{"formula": "adsorbate-free Cu (111) facet", "case": "C atom (bonded to 3 H and C; one of 3 alike) of intact adsorbed tBuOH, adsorption density 1.14 nm⁻²", "xc": "r²SCAN on r²SCAN+rVV10 geometries", "remark": "the hole is probably overscreened in this small cell", "QTAIM charge of C in the presence of the core hole, including the hole's charge [e]": -1.10, "adsorbate's uptake of Bader electrons in response to core ionisation (overstates the charge transfer)": 0.32}